DFT results

Sc3Cu2Hg (P4/mmm) was studied in r²SCAN, where its V/N equals 18.4 Å³/atom.

Within HSE06, Pd₃Ni₄ (#44) (without spin polarization) is found to have a calculated electronic band gap of 0.00 eV.